Calculated properties

rev-vdW-DF2 run on reaction Co(CH3CH(CH2)NC(CH3)NCH(CH3)CH3)* → Co* + CH3CH(CH2)NC(CH3)NCH(CH3)CH3* on Co/Si-terminated CoSi(100) precovered with 15.4 Si per nm², slab cell with a surface area of 1.56 nm² (remark: this method missed its lab check on clean surfaces' barriers; the surface itself rearranges; the layer rearranges into a lower form than its reference; an adsorbed state may be short-lived; the layer is metastable) finished: reverse activation barrier from the separately adsorbed products = 1.56 eV
r2SCAN+rVV10//rev-vdW-DF2 run on the reaction SiH2Cl2* → SiHCl2* + H* on Si-terminated Mo3Si(110) precovered with 7.4 Br per nm², 1.35 nm² cell (remark: the same calculation in rev-vdW-DF2 missed its lab check on clean surfaces' barriers; an adsorbed state may be short-lived; the saddle has no imaginary mode on a rigid slab; the layer rearranges into a higher form than its reference, and a lower one may exist) finished: reverse activation barrier from the separately adsorbed products = 0.17 eV
r2SCAN+rVV10//rev-vdW-DF2 run on cleavage of SiH₂Cl₂* into SiHCl₂* + H* on a NbSi₂(10-12) slab terminated by Si and pre-covered by 7.8 CH₃O per nm², slab cell with a surface area of 1.53 nm² (remark: the same calculation in rev-vdW-DF2 missed its lab check on clean surfaces' barriers; the surface itself rearranges; the saddle has no imaginary mode on a rigid slab; the layer rearranges into a higher form than its reference, and a lower one may exist) finished: reverse activation barrier from the separately adsorbed products = 0.79 eV
RPBE//rev-vdW-DF2 run on the reaction HCHO* → CH2* + O* on Ir(111) precovered with 2.9 PF3 per nm², 1.03 nm² cell (remark: an adsorbed state may be short-lived) finished: reverse activation barrier from the separately adsorbed products = 1.13 eV
RPBE//rev-vdW-DF2 run on splitting of surface-bound AlH(CH₃)₂ into surface-bound Al(CH₃)₂ and H on the Al/Ir-terminated (110) face of IrAl already carrying 7.8 adsorbed chlorine atoms per square nanometer, slab cell with a surface area of 1.02 nm² (remark: the saddle has no imaginary mode on a rigid slab; the layer rearranges into a higher form than its reference, and a lower one may exist; the saddle is mainly another motion than the bond's breaking) finished: reverse activation barrier from the separately adsorbed products = 1.09 eV
r2SCAN+rVV10//rev-vdW-DF2 run on HI* → H* + I* step on Si-terminated NiSi₂(111) carrying a preadsorbed iodine density of 6.9 per nm², slab cell with a surface area of 1.15 nm² (remark: the same calculation in rev-vdW-DF2 missed its lab check on clean surfaces' barriers) finished: reverse activation barrier from the separately adsorbed products = 1.59 eV
RPBE//rev-vdW-DF2 run on adsorbed AlH(CH₃)₂ splitting into adsorbed AlH(CH₃) and adsorbed CH₃ on the Al-terminated (110) facet of Al₃Ti, precovered with 3.6 CH₃CH(CH₃)O nm⁻², slab cell with a surface area of 1.4 nm² (remark: the layer rearranges into a higher form than its reference, and a lower one may exist; only an estimate, as no saddle converged) finished: reverse activation barrier from the separately adsorbed products = 0.69 eV, energy of the transition state relative to the gas-phase reactant = 0.41 eV
optB88-vdW//rev-vdW-DF2 run on reaction RuCl* → Ru* + Cl* on Ru/Si-terminated CsCl-type RuSi(110) precovered with 14.4 Si per nm², slab cell with a surface area of 0.97 nm² (remark: the same calculation in rev-vdW-DF2 missed its lab check on clean surfaces' barriers; the surface itself rearranges) finished: reverse activation barrier from the separately adsorbed products = 0.36 eV, energy of the transition state less that on the clean surface, both relative to the gas = -2.34 eV
RPBE//rev-vdW-DF2 run on elementary step CH₃* → CH₂* + H* on the Si-precovered (15.8 per nm²) Si-terminated PtSi(011) surface, axes b < a < c, slab cell with a surface area of 1.58 nm² (remark: the surface itself rearranges; the layer rearranges into a lower form than its reference; an adsorbed state may be short-lived; the barrier may be too high, as the path starts above the reactants' lowest state; the search may have missed a lower arrangement of the layer) finished: reverse activation barrier from the separately adsorbed products = 1.93 eV
RPBE//rev-vdW-DF2 run on cleavage of Si₂H₆* into SiH₃SiH₂* and H* on the (111) face of Ni/Si-terminated NiSi predosed with 1.9 Me-amd per square nanometre, 1.54 nm² cell, Me-amd: N,N'-dimethylacetamidinate (remark: the layer rearranges into a higher form than its reference, and a lower one may exist; the search may have missed a lower arrangement of the layer; getting through the layer probably has a higher barrier) finished: reverse activation barrier from the separately adsorbed products = 2.10 eV, energy of the transition state relative to the gas-phase reactant = 1.00 eV
rev-vdW-DF2 run on HCOOH* → HCO* + OH* step on chd-precovered Ru(0001) (1.3 chd nm⁻²), 1.59 nm² cell, chd: 1,3-cyclohexadiene (remark: this method missed its lab check on clean surfaces' barriers; an adsorbed state may be short-lived; the search may have missed a lower arrangement of the layer) finished: reverse activation barrier from the separately adsorbed products = 0.73 eV